DFT results

Within GGA-PBEsol, ZrCu2In (Fm-3m, No. 225) is found to have a DOS within ~0.2 eV of E_F of 0.331 states/eV per atom, an average v_F of 6.884 10⁵ m/s, a Voigt–Reuss–Hill shear modulus of 55.75 GPa, a Hill-averaged Young's modulus of 146.7 GPa, an elastic stiffness coefficient c11 of 177.0 GPa and an elastic stiffness coefficient c12 of 110.5 GPa.